Simulation summary

Calculations on monoclinic Cu2CdGeS3Se(010) surface (space group Cm) (7.8 Å slab) with HSE06 yield a calculated band gap of 2.4 eV. Calculations on orthorhombic CoRu2PtNi3 (space group Imm2) with PBEsol yield a volume of 12 Å³ per atom. Calculations on tetragonal GdPtSi(110) surface (space group I41md) (5.8 Å slab) with r2SCAN yield a work function of 3.8 eV. Calculations on Cu3Au-type Pt3In(111) surface (9.2 Å slab) with r2SCAN yield a mean distance to the nearest neighbour of 2.789 Å, a distance between the film's outermost nuclei of 7.323 Å and a shortest distance between two atoms of 2.780 Å.